DFT results

r2SCAN gives orthorhombic CaYAg2Ga4 (Amm2) a volumetric mass density of 6.603 g/cm^3, an average nearest-neighbour interatomic distance of 2.734 Å, a cell parameter a of 6.644 Å, a cell length b of 4.553 Å, a c-axis lattice parameter of 10.37 Å and a mean bond length between the Ag site and its 9 nearest neighbours of 2.868 Å.
r2SCAN gives tetragonal BaLaFeRuO6 (I-4) a volumetric mass density of 6.988 g/cm^3, an average nearest-neighbour interatomic distance of 2.119 Å, a cell parameter a of 5.598 Å, a c-axis lattice parameter of 8.025 Å and a mean bond length between the Fe site and its 6 nearest neighbours of 2.020 Å.
r2SCAN predicts that CuS (P63/mmc) has a volumetric mass density of 5.409 g/cm^3, an average nearest-neighbour interatomic distance of 2.452 Å, a cell parameter a of 3.553 Å, a c-axis lattice parameter of 5.369 Å and a shortest Cu nearest-neighbor distance of 2.452 Å. In the lab, CuS (covellite, P63/mmc) shows a density of 4.76 g/cm³ (natural, 0.14% Fe, 0.11% insoluble).
HSE06+D3 predicts that tetragonal FeO4 (I-42m) has a volumetric mass density of 2.552 g/cm^3, an average nearest-neighbour interatomic distance of 1.571 Å, a cell parameter a of 4.409 Å, a c-axis lattice parameter of 8.024 Å and a mean bond length between the Fe site and its 4 nearest neighbours of 1.571 Å.